{"compound": "Zr2AlC MAX phase", "space_group": "P63/mmc", "method": "r²SCAN", "rigidity modulus [GPa]": 98, "elastic modulus [GPa]": 235}
{"compound": "GaO6Y3", "space_group": "Cmc21, orthorhombic", "method": "an optimally tuned hybrid (PBE-based, with a spin-orbit correction)", "theoretical lowest direct band gap minus fundamental band gap from the optimally tuned hybrid [eV]": 0.13}
{"compound": "Ba2Ag2Te3", "space_group": "R-3m", "method": "HSE", "theoretical minimum direct band gap [eV]": 2.12, "theoretical Eg (with SOC) [eV]": 1.82}
{"compound": "2H delafossite cuprous chromite", "method": "r2SCAN+U", "particle elongation (Gibbs–Wulff construction)": 1.655, "Wulff shape flatness": 1, "area fraction of the dominant facet family in the Wulff shape [%]": 63, "surface energy weighted by Wulff facet area fractions [J/m2]": 1.50, "formation energy at a particle size of 5 nm [eV per atom]": -1.624, "sphericity Ψ of the equilibrium particle shape": 0.91}
{"compound": "Bi23AlGe2O40", "space_group": "P1", "method": "r2SCANh", "theoretical minimum direct band gap [eV]": 3.71, "theoretical Eg (with SOC) [eV]": 3.40, "density ρ [g/cm^3]": 8.83, "energy above the convex hull of competing phases [meV per atom]": 19}
{"compound": "La2O5Pd2", "space_group": "P42/m, tetragonal", "method": "HSE", "theoretical bandgap energy [eV]": 2.90}
{"compound": "mitrofanovite Pt3Te4", "method": "vdW-DF-cx", "density ρ [g/cm^3]": 11.16, "energy above the convex hull of competing phases [meV per atom]": -6, "density of states at the Fermi energy [per eV per atom]": 0.30}
{"compound": "Pd2S3", "space_group": "Pmmn, orthorhombic", "system": "point defect Va_Pd⁰, Pd-rich regime", "method": "r2SCAN+rVV10", "formation energy [eV]": 1.52}
{"compound": "Ca12F12O11S", "space_group": "P1, triclinic", "method": "r²SCAN", "bulk modulus B [GPa]": 88}
{"compound": "Cu3Er2RbSe5", "space_group": "Cmcm, orthorhombic", "system": "point defect Va_Cu⁰", "method": "r²SCAN", "remark": "4f moments left out", "net moment change per monovacancy (ΔM_vac) [Bohr magnetons]": 0.00}
{"compound": "Si2Te2Zr5", "space_group": "Cmce, orthorhombic", "method": "r²SCAN", "bulk modulus B [GPa]": 109}
{"compound": "gallium(III) sulfide", "space_group": "C2/c, monoclinic", "method": "r²SCAN", "net spin moment [μB/atom]": 0.00}